DFT results

Q: What does PET-OMat-S (machine-learned potential) give for Ti4Cu5Ag (Cmmm)?
A: The G_VRH is 34.01 GPa, the E_VRH is 93.45 GPa, the highest phonon frequency at q = 0 for the cell used in the calculation is 251.0 cm⁻¹, the Poisson's ratio νH in the Hill approximation is 0.374, the polycrystalline P-wave velocity is 4.901 km/s and the polycrystalline shear wave velocity is 2.201 km/s.

Task: estimate the PET-OMat-S (machine-learned potential) result for intermetallic Zr2Sn2FeNi (P4212, tetragonal).
Answer: G_VRH 59.84 GPa, E_VRH 152.8 GPa, elastic constant C11 184.6 GPa, elastic constant C12 49.11 GPa, elastic constant C13 92.06 GPa and elastic constant C33 207.0 GPa

Task: estimate the PET-OMat-S (machine-learned potential) result for intermetallic Hf3Rh2PdAl3 (P-62m, hexagonal).
Answer: G_VRH 53.15 GPa, E_VRH 141.6 GPa, elastic constant C11 203.2 GPa, elastic constant C12 96.41 GPa, elastic constant C13 126.2 GPa and elastic constant C33 165.2 GPa

Task: estimate the SevenNet-0 (machine-learned potential) result for intermetallic ScNi2Al2 (P4/nmm, tetragonal).
Answer: G_VRH 19.98 GPa, E_VRH 56.50 GPa, elastic constant C11 123.2 GPa, elastic constant C12 106.5 GPa, elastic constant C13 102.6 GPa and elastic constant C33 119.4 GPa

Task: estimate the PBEsol result for Li2TlAsS4 (I-42m, tetragonal).
Answer: G_VRH 14.19 GPa, E_VRH 36.90 GPa, elastic constant C11 60.70 GPa, elastic constant C12 33.09 GPa and elastic constant C13 19.07 GPa

Q: What does PET-MAD-S 1.6 (machine-learned potential) give for Y4As2PSb (Cmmm, orthorhombic)?
A: The G_VRH is 49.45 GPa, the E_VRH is 120.5 GPa, the highest phonon frequency at q = 0 for the cell used in the calculation is 247.7 cm⁻¹, the ΔE_mix vs. Cmmm Y4As3Sb and Cmmm Y4P3Sb is -6.945 meV per atom, the Poisson's ratio νH in the Hill approximation is 0.218 and the polycrystalline P-wave velocity is 5.054 km/s.

Q: What does SevenNet-0 (machine-learned potential) give for Sc2Co3Ge (P63/mmc)?
A: The G_VRH is 45.36 GPa, the E_VRH is 121.5 GPa, the elastic constant C11 is 189.4 GPa, the elastic constant C12 is 91.47 GPa, the elastic constant C13 is 93.85 GPa and the elastic constant C33 is 201.9 GPa.

Q: What does PET-MAD-S 1.6 (machine-learned potential) give for Ta3RhPt2 (P4/mmm)?
A: The G_VRH is 93.02 GPa, the E_VRH is 246.0 GPa, the elastic constant C11 is 407.0 GPa, the elastic constant C12 is 108.6 GPa, the elastic constant C13 is 163.1 GPa and the elastic constant C33 is 395.2 GPa.

Task: estimate the PET-OMAD-S (machine-learned potential) result for intermetallic W4Mo5 (I4/mmm, tetragonal).
Answer: G_VRH 105.9 GPa, E_VRH 281.8 GPa, elastic constant C11 436.7 GPa, elastic constant C12 196.0 GPa, elastic constant C13 196.2 GPa and elastic constant C33 438.4 GPa

Q: What does SevenNet-0 (machine-learned potential) give for intermetallic CaAgCu3Ni (Cm, monoclinic)?
A: The G_VRH is 34.55 GPa, the E_VRH is 92.73 GPa, the ΔE_mix vs. F-43m CaAgCu4 and F-43m CaAgNi4 is 1.069 meV per atom, the Poisson's ratio νH in the Hill approximation is 0.342, the polycrystalline P-wave velocity is 4.436 km/s and the polycrystalline shear wave velocity is 2.174 km/s.

Q: What does SevenNet-0 (machine-learned potential) give for intermetallic Sc5RhPd4 (P4/mmm, tetragonal)?
A: The G_VRH is 10.00 GPa, the E_VRH is 29.17 GPa, the elastic constant C11 is 124.0 GPa, the elastic constant C12 is 116.8 GPa, the elastic constant C13 is 116.5 GPa and the elastic constant C33 is 120.2 GPa.

Q: What does MEAM (force field) give for intermetallic MoPd12 (Im-3, cubic)?
A: The G_VRH is 45.51 GPa, the E_VRH is 125.8 GPa, the elastic constant C11 is 262.8 GPa, the elastic constant C12 is 136.0 GPa, the elastic constant C44 is 36.36 GPa and the Poisson's ratio νH in the Hill approximation is 0.382.

Task: estimate the PBEsol result for Rb2K2LiAgAs2 (P-1).
Answer: G_VRH 9.74 GPa, E_VRH 24.97 GPa, highest phonon frequency at q = 0 for the cell used in the calculation 446.5 cm⁻¹, ΔE_mix vs. P21/m RbKLiAs and P21/m RbKAgAs -10.80 meV per atom, Poisson's ratio νH in the Hill approximation 0.282 and polycrystalline P-wave velocity 3.040 km/s

Q: What does PET-OMat-S (machine-learned potential) give for intermetallic Mg8Ru4Al3In (Imm2, orthorhombic)?
A: The G_VRH is 33.05 GPa, the E_VRH is 87.36 GPa, the highest phonon frequency at q = 0 for the cell used in the calculation is 358.2 cm⁻¹, the ΔE_mix vs. P63/mmc Mg2RuIn and P63/mmc Mg2RuAl is 6.367 meV per atom, the Poisson's ratio νH in the Hill approximation is 0.322 and the polycrystalline P-wave velocity is 5.281 km/s.

Task: estimate the MACE-MPA-0 (machine-learned potential) result for K2Pb2AsSb (P3m1).
Answer: G_VRH 8.25 GPa, E_VRH 21.56 GPa, elastic constant C11 29.27 GPa, elastic constant C12 13.60 GPa, elastic constant C13 13.43 GPa and elastic constant C33 27.87 GPa

Task: estimate the PET-MAD-S 1.6 (machine-learned potential) result for InN (P42/mnm).
Answer: G_VRH 45.91 GPa, E_VRH 123.2 GPa, elastic constant C11 162.2 GPa, elastic constant C12 104.1 GPa, elastic constant C13 104.5 GPa and elastic constant C33 239.8 GPa